[LAK on r2SCAN geometries] amorphous InGaZnO4 (cooled at 3 K/ps), O atom (bonded to 1 In, 1 Ga and 1 Zn at 1.80 to 2.06 Å), defect-free, quenched sample 2 (remark: such values missed their lab check; a learned potential made the glass): ¹⁷O quadrupole coupling constant (C_Q) = 3.70 MHz